{"compound": "gas-phase ion-pair formation e⁻ + SiCl3(NMe2) → SiCl3⁻ + NMe2⁺ + e⁻", "method": "CCSD(T)//ωB97X-D3(BJ)", "remark": "not checked against measurements; a ground state's spin is unsure; the ion is taken intact, though it has a lower isomer", "0 K thermochemical threshold energy [eV]": 10.28}
{"compound": "the gas-phase dissociative electron attachment e⁻ + BCl3(PH3) → BCl2(PH3) + Cl⁻", "method": "CCSD(T)//ωB97X-D3(BJ)", "remark": "not checked against measurements", "0 K thermochemical threshold energy [eV]": 0.94}
{"compound": "the gas-phase dissociative ionization e⁻ + SrCl → Sr + Cl⁺ + 2 e⁻", "method": "r2SCAN-D4//ωB97X-D3(BJ)", "remark": "not checked against measurements", "0 K thermochemical threshold energy [eV]": 17.64}
{"compound": "gas-phase dissociative electron attachment e⁻ + Zn(OtBu)2 → Zn(OtBu) + OtBu⁻", "method": "PBE0-D3(BJ)//ωB97X-D3(BJ)", "remark": "not checked against measurements", "0 K thermochemical threshold energy [eV]": 1.86}
{"compound": "gas-phase dissociative ionization e⁻ + GaMe(NEt2) → Ga(NEt2) + CH3⁺ + 2 e⁻", "method": "B2GP-PLYP-D3(BJ)//ωB97X-D3(BJ)", "remark": "not checked against measurements", "0 K thermochemical threshold energy [eV]": 10.83}
{"compound": "the gas-phase dissociative electron attachment e⁻ + SnMe4 → SnMe3⁻ + CH3", "method": "PBE0-D3(BJ)//ωB97X-D3(BJ)", "remark": "not checked against measurements", "0 K thermochemical threshold energy [eV]": 1.42}
{"compound": "gas-phase dissociative electron attachment e⁻ + InMe2Cl → InMeCl⁻ + CH3", "method": "ωB97M-V//ωB97X-D3(BJ)", "remark": "not checked against measurements", "0 K thermochemical threshold energy [eV]": 0.59}
{"compound": "the gas-phase dissociative ionization e⁻ + VBr → V⁺ + Br + 2 e⁻", "method": "PBE0-D3(BJ)//ωB97X-D3(BJ)", "remark": "not checked against measurements; includes a large, rough spin-orbit shift", "0 K thermochemical threshold energy [eV]": 10.46}